| crystal | case | functional | remark | result |
|---|---|---|---|---|
| interstitial Cl in amorphous In-Ga oxide (In:Ga = 1:5) | charge -1, as a chloride ion, with Cl bonded to Ga at 2.51 Å | r²SCAN | a learned potential made the glass | maximum harmonic wavenumber ν̃_max of the defect atoms, host held fixed 208 cm⁻¹; Bader partial charge on that chlorine -0.72 e |
| chlorine interstitial defect in amorphous In-Ga-Zn oxide of metal composition In:Ga:Zn = 3:1:1 | charge -1, as a chloride ion, with Cl bonded to In at 2.52 Å, In at 2.56 Å, In at 2.71 Å | r²SCAN | a learned potential made the glass | maximum harmonic wavenumber ν̃_max of the defect atoms, host held fixed 265 cm⁻¹; Bader partial charge on that chlorine -0.65 e |
| Cl on O's site in amorphous In-Ga-Zn oxide (In:Ga:Zn = 1:1:2) | charge +1, as a chloride ion, with Cl bonded to In at 2.50 Å, In at 2.56 Å, Zn at 2.63 Å | r²SCAN | a learned potential made the glass | maximum harmonic wavenumber ν̃_max of the defect atoms, host held fixed 267 cm⁻¹; Bader partial charge on that chlorine -0.65 e |
| interstitial F in amorphous In-Ga oxide (In:Ga = 1:2) | charge -1, as a fluoride ion, with F bonded to Ga at 1.98 Å, In at 2.17 Å, In at 2.29 Å | r²SCAN | a learned potential made the glass | maximum harmonic wavenumber ν̃_max of the defect atoms, host held fixed 441 cm⁻¹; Bader partial charge on that fluorine -0.80 e |
| water molecule added to amorphous gallium–zinc oxide (Ga:Zn = 2:1), either intact or as two hydroxyl groups | charge 0, as a whole molecule, with O bonded to Zn at 2.05 Å | r²SCAN | a learned potential made the glass | maximum harmonic wavenumber ν̃_max of the defect atoms, host held fixed 3002 cm⁻¹; Bader partial charge on that oxygen -1.29 e |
| interstitial O in amorphous In-Zn oxide (In:Zn = 1:3) | charge -2, as an oxide ion, with O bonded to Zn at 1.98 Å, Zn at 1.99 Å, Zn at 2.03 Å, In at 2.18 Å | r²SCAN | a learned potential made the glass | maximum harmonic wavenumber ν̃_max of the defect atoms, host held fixed 498 cm⁻¹; Bader partial charge on that oxygen -1.29 e |
| O-site Cl in amorphous In-Zn mixed oxide ([In]:[Zn] = 1:5) | charge +1, as a chloride ion, with Cl bonded to In at 2.58 Å, In at 2.64 Å, In at 2.73 Å | r²SCAN | a learned potential made the glass | maximum harmonic wavenumber ν̃_max of the defect atoms, host held fixed 220 cm⁻¹; Bader partial charge on that chlorine -0.66 e |